r2SCAN meta-GGA predicts that Sn substituting for Nb in Ca2Nb2O7 [Fd-3m] (1 in 8) has a calculated widest gap near the Fermi level of 2.712 eV and a calculated gap between filled and empty levels of 0.000 eV. Measurements on undoped Ca2Nb2O7 (phase not stated) find a band gap of 4.3 eV (powder).
HSE12s gives InAl5P5Sb [Cm] a calculated widest gap near the Fermi level of 1.343 eV and a calculated gap between filled and empty levels of 1.343 eV.